According to a learned potential, harmonic, on a structure that the potential relaxed and DFT didn't, CuCa in Pm-3m, no. 221 has a minimum optical mode frequency at Γ from a machine-learning force field (MLFF, imaginary modes negative) of 165 cm^-1, a MLIP highest zone-center phonon frequency without the non-analytical correction of 165 cm^-1, a lowest cell-doubling zone-boundary phonon frequency (MLIP, imaginary modes shown as negative) of 47 cm^-1, a frequency of the most unstable phonon mode with a machine-learned interatomic potential (negative, or 0 if all modes are stable) of 0 cm^-1, a MLIP maximum phonon frequency of 214 cm^-1 and a ⟨ω<sub>ph</sub>⟩ (ML potential) of 122 cm^-1.